Computed values

Compound	Space group	Case	Functional	Remark	Result
In6GaAs7	R3m	+1% biaxial strain in the (0001) plane, other dimensions held	PBE	-	strain energy E_s 2.047 meV/atom; ⟨σ_∥⟩ (tension positive) 1.145 GPa
TiHf2O6	C222	+3.6% shear, axes [100] and [010]	HSEsol	doubtful: it includes the strain energy of another functional's geometry	strain energy E_s 1.734 meV/atom
ZnCdTe2	P-4m2	(001) in-plane biaxial strain of +1.2%	PBEsol+D3(BJ)+U	-	strain energy E_s 1.352 meV/atom; ⟨σ_∥⟩ (tension positive) 0.599 GPa
B2NP	Cm	-1.2% uniaxial strain parallel to [001]	GFN1-xTB (tight binding)	-	strain energy E_s 1.673 meV/atom; uniaxial stress (tension positive) -4.476 GPa
CoCuAl5	Cm	+2.4% uniaxial strain parallel to [010]	MACE-MPA-0 (machine-learned potential)	-	strain energy E_s 3.049 meV/atom; uniaxial stress (tension positive) 2.656 GPa
Zr3TiNb2N6	Pm	+3% [100] uniaxial strain, lateral dimensions fixed	PET-OMAD-S (machine-learned potential)	-	strain energy E_s 11.80 meV/atom; uniaxial stress (tension positive) 11.12 GPa
Zn3CdS2SeTe	Cm	+1.5% biaxial strain in (001), no Poisson relaxation	PBEsol	-	strain energy E_s 4.045 meV/atom; ⟨σ_∥⟩ (tension positive) 1.996 GPa
Ca2PbSn5	Pmmm	+1.5% shear strain between [100] and [001]	PET-MAD-S 1.6 (machine-learned potential)	-	strain energy E_s 0.364 meV/atom; shear component of the stress tensor 0.248 GPa
Ag2CuSn	Pmm2	-2% biaxial strain in the (001) plane	PBE	-	strain energy E_s 5.284 meV/atom; ⟨σ_∥⟩ (tension positive) -2.094 GPa
BaMnSb2	I4/mmm	+1.8% shear, axes [110] and [001]	SevenNet-l3i5 (machine-learned potential)	not the ground state	strain energy E_s 0.512 meV/atom; shear component of the stress tensor 0.295 GPa
Pb4SnS2Te3	C2/m	(001) in-plane biaxial strain of +0.5%	PBEsol	-	strain energy E_s 0.432 meV/atom; ⟨σ_∥⟩ (tension positive) 0.486 GPa
IrPt7	Cmmm	-1% biaxial strain in the (001) plane	PET-OMat-S (machine-learned potential)	-	strain energy E_s 1.964 meV/atom; ⟨σ_∥⟩ (tension positive) -2.071 GPa
HfZrNb2O8	Pmm2	+2.25% biaxial strain in (001), no Poisson relaxation	MACE-MPA-0 (machine-learned potential)	-	strain energy E_s 19.66 meV/atom; ⟨σ_∥⟩ (tension positive) 11.87 GPa
Hf3ZrO8	Pmm2	(100) in-plane biaxial strain of +1.5%	PET-OMAD-S+D3(BJ) (machine-learned potential)	-	strain energy E_s 4.518 meV/atom; ⟨σ_∥⟩ (tension positive) 4.333 GPa
GaAlP2	Cm	-1.5% uniaxial strain parallel to [010]	PBE	-	strain energy E_s 2.002 meV/atom; uniaxial stress (tension positive) -1.984 GPa
Ga2NP	P3m1	(0001) in-plane biaxial strain of -1.2%	PET-OMAD-S (machine-learned potential)	-	strain energy E_s 2.836 meV/atom; ⟨σ_∥⟩ (tension positive) -2.486 GPa